Computed values

Free carriers (electrons) in monoclinic GaCuSeS (Cc) was studied in HSE06 + SOC, where its Seebeck coefficient S at T = 900 K and doping concentration 1e+18 cm⁻³ equals -406 μV/K, its Seebeck coefficient S at T = 900 K and doping concentration 1e+19 cm⁻³ equals -217 μV/K and its Seebeck coefficient S at T = 900 K and doping concentration 1e+20 cm⁻³ equals -81 μV/K.
Free carriers (electrons) in monoclinic BiN<sub>2</sub>F<sub>3</sub> (P2<sub>1</sub>/m) was studied in r2SCAN + SOC, where its Seebeck coefficient S at T = 900 K and doping concentration 1e+18 cm⁻³ equals -774 μV/K, its Seebeck coefficient S at T = 900 K and doping concentration 1e+19 cm⁻³ equals -576 μV/K, its Seebeck coefficient S at T = 900 K and doping concentration 1e+20 cm⁻³ equals -377 μV/K and its Seebeck coefficient S at T = 900 K and doping concentration 1e+21 cm⁻³ equals -177 μV/K.
Free carriers (electrons) in monoclinic ordered Hf<sub>0.5</sub>Zr<sub>0.5</sub>O<sub>2</sub> (P2<sub>1</sub>/c) was studied in HSE06 + SOC, where its Seebeck coefficient S at T = 900 K and doping concentration 1e+18 cm⁻³ equals -814 μV/K, its Seebeck coefficient S at T = 900 K and doping concentration 1e+19 cm⁻³ equals -616 μV/K, its Seebeck coefficient S at T = 900 K and doping concentration 1e+20 cm⁻³ equals -420 μV/K and its Seebeck coefficient S at T = 900 K and doping concentration 1e+21 cm⁻³ equals -235 μV/K.
Within HSE06 + SOC, holes in Li3AsO4 (Pmn21) is found to have a Seebeck coefficient S at T = 900 K and doping concentration 1e+18 cm⁻³ of 894 μV/K, a Seebeck coefficient S at T = 900 K and doping concentration 1e+19 cm⁻³ of 696 μV/K, a Seebeck coefficient S at T = 900 K and doping concentration 1e+20 cm⁻³ of 498 μV/K and a Seebeck coefficient S at T = 900 K and doping concentration 1e+21 cm⁻³ of 302 μV/K.
Free holes in trigonal ordered MoTe<sub>1.5</sub>Se<sub>0.5</sub> (P3m1) was studied in HSE06 + SOC, where its Seebeck coefficient S at T = 900 K and doping concentration 1e+18 cm⁻³ equals 231 μV/K, its Seebeck coefficient S at T = 900 K and doping concentration 1e+19 cm⁻³ equals 481 μV/K, its Seebeck coefficient S at T = 900 K and doping concentration 1e+20 cm⁻³ equals 295 μV/K and its Seebeck coefficient S at T = 900 K and doping concentration 1e+21 cm⁻³ equals 120 μV/K.
Free carriers (electrons) in orthorhombic ThBaBr<sub>6</sub> (Pmma) was studied in r2SCAN + SOC (remark: The electrons are so heavy that they may hop rather than move in bands, which the calculation assumes), where its Seebeck coefficient S at T = 900 K and doping concentration 1e+18 cm⁻³ equals -825 μV/K, its Seebeck coefficient S at T = 900 K and doping concentration 1e+19 cm⁻³ equals -627 μV/K, its Seebeck coefficient S at T = 900 K and doping concentration 1e+20 cm⁻³ equals -429 μV/K and its Seebeck coefficient S at T = 900 K and doping concentration 1e+21 cm⁻³ equals -232 μV/K.
Within HSE06 + SOC, free carriers (electrons) in Zr<sub>2</sub>Y<sub>2</sub>O<sub>7</sub> pyrochlore is found to have a Seebeck coefficient S at T = 900 K and doping concentration 1e+18 cm⁻³ of -600 μV/K, a Seebeck coefficient S at T = 900 K and doping concentration 1e+19 cm⁻³ of -403 μV/K, a Seebeck coefficient S at T = 900 K and doping concentration 1e+20 cm⁻³ of -214 μV/K and a Seebeck coefficient S at T = 900 K and doping concentration 1e+21 cm⁻³ of -68 μV/K.
Within HSE06 + SOC, free holes in tetragonal AlNaGe (P4/nmm) is found to have a Seebeck coefficient S at T = 900 K and doping concentration 1e+18 cm⁻³ of 53 μV/K, a Seebeck coefficient S at T = 900 K and doping concentration 1e+19 cm⁻³ of 54 μV/K, a Seebeck coefficient S at T = 900 K and doping concentration 1e+20 cm⁻³ of 63 μV/K and a Seebeck coefficient S at T = 900 K and doping concentration 1e+21 cm⁻³ of 72 μV/K.
Holes in LaCuOS (P4/nmm) was studied in HSE06 + SOC, where its Seebeck coefficient S at T = 900 K and doping concentration 1e+18 cm⁻³ equals 729 μV/K, its Seebeck coefficient S at T = 900 K and doping concentration 1e+19 cm⁻³ equals 530 μV/K, its Seebeck coefficient S at T = 900 K and doping concentration 1e+20 cm⁻³ equals 334 μV/K and its Seebeck coefficient S at T = 900 K and doping concentration 1e+21 cm⁻³ equals 149 μV/K.
Free carriers (electrons) in monoclinic Rb<sub>3</sub>VO<sub>8</sub>C (Cm) was studied in r2SCAN + SOC (remark: The electrons are so heavy that they may hop rather than move in bands, which the calculation assumes), where its Seebeck coefficient S at T = 900 K and doping concentration 1e+18 cm⁻³ equals -778 μV/K, its Seebeck coefficient S at T = 900 K and doping concentration 1e+19 cm⁻³ equals -580 μV/K, its Seebeck coefficient S at T = 900 K and doping concentration 1e+20 cm⁻³ equals -381 μV/K and its Seebeck coefficient S at T = 900 K and doping concentration 1e+21 cm⁻³ equals -176 μV/K.
Free carriers (electrons) in cubic ordered Mg<sub>0.25</sub>Hg<sub>0.75</sub>Te (P-43m) was studied in HSE06 + SOC, where its Seebeck coefficient S at T = 900 K and doping concentration 1e+18 cm⁻³ equals -233 μV/K and its Seebeck coefficient S at T = 900 K and doping concentration 1e+19 cm⁻³ equals -128 μV/K.
Free holes in rhombohedral BiAgS<sub>2</sub> (R-3m) was studied in r2SCAN + SOC (remark: The undoped crystal's own electrons and holes change the coefficient by 10 μV/K or more up to 10¹⁹ per cm³ at 600 K and up to 10²⁰ at 900 K, and the second set's often at heavier doping and lower temperature too. Those values hang on the gap, and on giving electrons and holes the same relaxation time. r2SCAN usually makes a gap too narrow. HSE06 gives these bands a gap of 0.67 eV), where its Seebeck coefficient S at T = 900 K and doping concentration 1e+18 cm⁻³ equals 150 μV/K, its Seebeck coefficient S at T = 900 K and doping concentration 1e+19 cm⁻³ equals 240 μV/K, its Seebeck coefficient S at T = 900 K and doping concentration 1e+20 cm⁻³ equals 333 μV/K and its Seebeck coefficient S at T = 900 K and doping concentration 1e+21 cm⁻³ equals 162 μV/K.
Free carriers (electrons) in orthorhombic Rh<sub>2</sub>CaO<sub>4</sub> (Pnma) was studied in HSE06 + SOC, where its Seebeck coefficient S at T = 900 K and doping concentration 1e+18 cm⁻³ equals -724 μV/K, its Seebeck coefficient S at T = 900 K and doping concentration 1e+19 cm⁻³ equals -527 μV/K, its Seebeck coefficient S at T = 900 K and doping concentration 1e+20 cm⁻³ equals -335 μV/K and its Seebeck coefficient S at T = 900 K and doping concentration 1e+21 cm⁻³ equals -175 μV/K.
Within HSE06 + SOC, free carriers (electrons) in tetragonal Ta<sub>2</sub>La<sub>3</sub>N<sub>5</sub>Se<sub>2</sub> (I4/mmm) is found to have a Seebeck coefficient S at T = 900 K and doping concentration 1e+18 cm⁻³ of -372 μV/K, a Seebeck coefficient S at T = 900 K and doping concentration 1e+19 cm⁻³ of -292 μV/K and a Seebeck coefficient S at T = 900 K and doping concentration 1e+20 cm⁻³ of -112 μV/K.
Within HSE06 + SOC, free holes in tetragonal Pt<sub>4</sub>TiHf<sub>2</sub>Sb<sub>4</sub> (I-42m) is found to have a Seebeck coefficient S at T = 900 K and doping concentration 1e+18 cm⁻³ of 691 μV/K, a Seebeck coefficient S at T = 900 K and doping concentration 1e+19 cm⁻³ of 504 μV/K, a Seebeck coefficient S at T = 900 K and doping concentration 1e+20 cm⁻³ of 308 μV/K and a Seebeck coefficient S at T = 900 K and doping concentration 1e+21 cm⁻³ of 131 μV/K.
Within r2SCAN + SOC, holes in MgBe2N2 (P-3m1) is found to have a Seebeck coefficient S at T = 900 K and doping concentration 1e+18 cm⁻³ of 751 μV/K, a Seebeck coefficient S at T = 900 K and doping concentration 1e+19 cm⁻³ of 553 μV/K, a Seebeck coefficient S at T = 900 K and doping concentration 1e+20 cm⁻³ of 356 μV/K and a Seebeck coefficient S at T = 900 K and doping concentration 1e+21 cm⁻³ of 175 μV/K.
Within r2SCAN + SOC, free carriers (electrons) in monoclinic RbZn<sub>4</sub>B<sub>3</sub>O<sub>9</sub> (P2/c) is found to have a Seebeck coefficient S at T = 900 K and doping concentration 1e+18 cm⁻³ of -541 μV/K, a Seebeck coefficient S at T = 900 K and doping concentration 1e+19 cm⁻³ of -344 μV/K and a Seebeck coefficient S at T = 900 K and doping concentration 1e+20 cm⁻³ of -161 μV/K.
Electrons in Sr2IrTaO6 (C2/m) was studied in r2SCAN + SOC, where its Seebeck coefficient S at T = 900 K and doping concentration 1e+18 cm⁻³ equals -722 μV/K, its Seebeck coefficient S at T = 900 K and doping concentration 1e+19 cm⁻³ equals -524 μV/K, its Seebeck coefficient S at T = 900 K and doping concentration 1e+20 cm⁻³ equals -326 μV/K and its Seebeck coefficient S at T = 900 K and doping concentration 1e+21 cm⁻³ equals -140 μV/K.
Free carriers (electrons) in monoclinic CdMg<sub>2</sub>O<sub>3</sub> (Cc) was studied in r2SCAN + SOC, where its Seebeck coefficient S at T = 900 K and doping concentration 1e+18 cm⁻³ equals -492 μV/K, its Seebeck coefficient S at T = 900 K and doping concentration 1e+19 cm⁻³ equals -297 μV/K and its Seebeck coefficient S at T = 900 K and doping concentration 1e+20 cm⁻³ equals -125 μV/K.
Free carriers (electrons) in trigonal TiP<sub>2</sub>O<sub>6</sub>F<sub>2</sub> (P-3m1) was studied in HSE06 + SOC, where its Seebeck coefficient S at T = 900 K and doping concentration 1e+18 cm⁻³ equals -785 μV/K, its Seebeck coefficient S at T = 900 K and doping concentration 1e+19 cm⁻³ equals -587 μV/K, its Seebeck coefficient S at T = 900 K and doping concentration 1e+20 cm⁻³ equals -391 μV/K and its Seebeck coefficient S at T = 900 K and doping concentration 1e+21 cm⁻³ equals -214 μV/K.
Free holes in monoclinic Al<sub>2</sub>Ag<sub>2</sub>GeO<sub>6</sub> (C2/m) was studied in HSE06 + SOC, where its Seebeck coefficient S at T = 900 K and doping concentration 1e+18 cm⁻³ equals 757 μV/K, its Seebeck coefficient S at T = 900 K and doping concentration 1e+19 cm⁻³ equals 558 μV/K, its Seebeck coefficient S at T = 900 K and doping concentration 1e+20 cm⁻³ equals 360 μV/K and its Seebeck coefficient S at T = 900 K and doping concentration 1e+21 cm⁻³ equals 164 μV/K.
Within HSE06 + SOC, free holes in tetragonal KN<sub>3</sub> is found to have a Seebeck coefficient S at T = 900 K and doping concentration 1e+18 cm⁻³ of 772 μV/K, a Seebeck coefficient S at T = 900 K and doping concentration 1e+19 cm⁻³ of 574 μV/K, a Seebeck coefficient S at T = 900 K and doping concentration 1e+20 cm⁻³ of 377 μV/K and a Seebeck coefficient S at T = 900 K and doping concentration 1e+21 cm⁻³ of 190 μV/K.
Free holes in cubic Zn<sub>4</sub>P<sub>6</sub>ON<sub>12</sub> (I-43m) was studied in HSE06 + SOC, where its Seebeck coefficient S at T = 900 K and doping concentration 1e+18 cm⁻³ equals 830 μV/K, its Seebeck coefficient S at T = 900 K and doping concentration 1e+19 cm⁻³ equals 632 μV/K, its Seebeck coefficient S at T = 900 K and doping concentration 1e+20 cm⁻³ equals 433 μV/K and its Seebeck coefficient S at T = 900 K and doping concentration 1e+21 cm⁻³ equals 235 μV/K.
Within HSE06 + SOC, free holes in tetragonal YScAs<sub>2</sub>O<sub>8</sub> (I-4m2) is found to have a Seebeck coefficient S at T = 900 K and doping concentration 1e+18 cm⁻³ of 867 μV/K, a Seebeck coefficient S at T = 900 K and doping concentration 1e+19 cm⁻³ of 669 μV/K, a Seebeck coefficient S at T = 900 K and doping concentration 1e+20 cm⁻³ of 471 μV/K and a Seebeck coefficient S at T = 900 K and doping concentration 1e+21 cm⁻³ of 275 μV/K.